amorphous SiO2 with 4.1 OH per nm², Nb atom (in F3Nb; bonded to 3 F, and to 3 O of the surface) of the adsorbed product of the step O-H* + O-NbF4* → (O)2NbF3* + HF (earlier: NbF5 monomer binds at O-H and loses F as HF), coverage 0.69 per nm² by r2SCAN ΔSCF on r2SCAN+rVV10 geometries (remark: not checked against measurements; one small patch, and a learned potential made the glass; the surface is metastable, as it has a lower form; the product may have lower forms; less sure for a transition metal in a compound) -> initial-state contribution to the niobium 3d5/2 chemical shift from niobium with 5 bonded fluorine neighbours in NbF5 vapour -0.75 eV